crystal, space group, theory, remark, bulk-to-shear modulus ratio, P-wave velocity VP [km s⁻¹], vt [km s⁻¹], mean sound velocity vm [km s⁻¹], ΘD [K], "κL,min [W/m·K]"
Sc4CuAl, Cm, DFT (r2SCAN), "metallic, and in good metals electrons carry most of the heat", 1.76, 5.87, 3.34, 3.71, 401, 0.92
LuGaO3, P63/mmc, DFT (r2SCAN), -, 2.28, 6.10, 3.21, 3.59, 468, 1.3
Y2AuZn3Al4, P-4m2, DFT (r2SCAN), "metallic, and in good metals electrons carry most of the heat", 1.94, 5.02, 2.78, 3.09, 348, 0.84
BiTiS2, R-3m, DFT (r2SCAN), "metallic, and in good metals electrons carry most of the heat", 3.01, 4.17, 2.00, 2.25, 239, 0.58